Computed values

formula & case & functional & remark & vertical (-2 → -3) level relative to the valence band maximum of 4H-SiC [eV] & relaxation energy after the vertical transition from charge -2 to -3 [eV] & vertical (-3 → -2) level relative to the valence band maximum of 4H-SiC [eV] & relaxation energy after the vertical transition from charge -3 to -2 [eV] & configuration coordinate displacement ΔQ for the -2/-3 transition [amu^½ Å] \\
\hline
V_Si close to the interface between nitrided SiO$_{2}$ and the polar faces of 4H-SiC & 3.8 Å into the 4H-SiC from interface 2, the C face, (000-1), of 4H-SiC against nitrided SiO2, at a site bonded to 4 C & hybrid DFT (HSE06) & one site in one model; this method missed its lab check & 3.25 & 0.42 & 2.44 & 0.38 & 1.0 \\